First-principles data

Os3As2 (P-3m1), +1.5% shear strain between [0001] and [11-20] / MS-B86bl / DOS within ~0.2 eV of E_F 0.697 states/eV per atom / strain energy 0.988 meV/atom / shear stress 1.379 GPa
Ba2MgIn3 (Cm) / GGA-PBEsol (remark: without LO-TO splitting) / maximum zone-center phonon frequency (no LO-TO splitting) 216 cm⁻¹
cubic S1 Sc3 Zn1 (Pm-3m) / HSE / ΔE_f -0.78 eV atom⁻¹
NbFeNiGa (I-4m2) / HSE / magnetization M 0.54 μ_B/atom